DFT results

We ran PBEsol on TaWGe in P-62m and found that its mean atomic volume is 16 A^3/atom.
When Co2WAl3 in P-4m2 is calculated with MACE-MPA-0 (machine-learned potential), the mean atomic volume is 15 A^3/atom.